rMS-RPBEl run on LiCoC2O6 (R-3) (remark: doubtful: it includes the strain energy of another functional's geometry) finished: formation energy per atom = -1.31 eV atom⁻¹
r²SCAN+D3(BJ) run on C₁₀H₄Cl₂N₄S₄ (P2₁/c) finished: formation energy per atom = 0.07 eV atom⁻¹
PBEsol run on ScGdO₃ (P6₃/mmc) finished: formation energy per atom = -3.59 eV atom⁻¹
vdW-DF2 run on MoW₂Te₆ (C2/m) finished: formation energy per atom = 0.07 eV atom⁻¹
PBEsol run on BaZn2Si (P63/mmc) finished: formation energy per atom = -0.17 eV atom⁻¹
PBEsol run on KRbCs₄P₂ (P-6m2) finished: formation energy per atom = -0.20 eV atom⁻¹
optPBE-vdW run on In₂CaSb (P4/mmm) finished: formation energy per atom = -0.45 eV atom⁻¹
r²SCAN+rVV10 run on MnGeI₄ (C2/m) finished: formation energy per atom = -0.84 eV atom⁻¹